DFT results

orthorhombic RbPrZnS3 [Cmcm]
functional: r2SCAN+rVV10
strongest infrared line: 169 cm⁻¹
strength of the strongest infrared line: 719 km/mol per formula unit
strength per volume of all the infrared lines: 12.01 km/mol per Å³
share of the strongest infrared line in the strength of all: 37 %
highest vibration at Γ, without the longitudinal shift: 320 cm⁻¹

Ba3Mn2O8 [R-3m]
functional: r2SCAN+U
strongest infrared line: 763 cm⁻¹
strength of the strongest infrared line: 3769 km/mol per formula unit
strength per volume of all the infrared lines: 41.47 km/mol per Å³
share of the strongest infrared line in the strength of all: 45 %
highest vibration at Γ, without the longitudinal shift: 839 cm⁻¹

Suzuki-type Li6MgCl8
functional: r2SCAN meta-GGA
strongest infrared line: 186 cm⁻¹
strength of the strongest infrared line: 2856 km/mol per formula unit
strength per volume of all the infrared lines: 17.85 km/mol per Å³
share of the strongest infrared line in the strength of all: 59 %
highest vibration at Γ, without the longitudinal shift: 399 cm⁻¹